| Crystal | Symmetry | Case | Theory | Remark | Result |
|---|---|---|---|---|---|
| titanium silicide TiSi2 | P3212 | Ti-site Zr (Zr_{Ti}), 1 in 9 | GGA-PBEsol | - | DOS within ~0.4 eV of EF 0.420 states/eV per atom |
| anti-CdI2-type Ti2O | P-3m1 | - | r2SCAN meta-GGA | - | DOS within ~0.4 eV of EF 0.360 states/eV per atom |
| potassium sodium iodide K3Na2I5 | Immm | - | r2SCAN+D3(BJ)-ATM | - | calculated Eg (direct) 4.471 eV |
| Pb2Sn2SeTe3 | C2/m | (010) slab, 8.9 Å film | HISS | - | IP 4.9 eV |
| Mg2CoAs2O8 | P-1 | - | HSE06 hybrid DFT | - | largest atomic spin magnetic moment 2.717 μ_B |
| TiAu2Zn2 | Cmcm | (001) surface, 6.5 Å film | HSE06 hybrid DFT | - | DOS within ~0.2 eV of EF 0.381 states/eV per atom |
| KIO2F2 | Pca21 | (100) slab, 4.1 Å film | r2SCAN+D4 | - | electron affinity 2.6 eV |
| indium aluminum sulfide InAlS3 | C2/m | ultrathin sheet, 1 layer | DFT-LDA | - | IP 6.8 eV |
| Sc5Al3N8 | P4mm | neutral N vacancy (site 5 of 6), 32-atom cell, from the pure elements | GGA-PBEsol | - | defect formation energy 3.8 eV |
| intermetallic Mn3Co4Pt | P-4m2 | Co-site Pd (Pd_{Co}) (site 3 of 3), 1 in 16 | GGA-PBEsol | doubtful: two programs disagree under PBEsol | ΔE_sub 0.2 eV |
| La2Fe2GeSi | P4mm | - | GGA-PBEsol | - | DOS within ~0.4 eV of EF 0.921 states/eV per atom |
| intermetallic Ni2ZnPb4 | C2/m | - | r2SCAN meta-GGA | - | a 7.745 Å; lattice parameter b 4.455 Å; c lattice constant 9.260 Å; density ρ 10.96 g/cc; mean nearest-neighbour (NN) spacing 2.666 Å; average distance from Pb to its 4 nearest neighbors 2.811 Å |